Zn_Ga in Ga2 Mg1 S2 Se2 [R-3m] was studied in r²SCAN+rVV10 with HSE06 band edges, where its E(1+/0) - E_VBM equals 0.50 eV, its donor ionization energy (1+/0) equals 1.88 eV, its acceptor ionization energy (0/1-) equals 0.66 eV and its E_CBM - E(0/1-) equals 1.72 eV.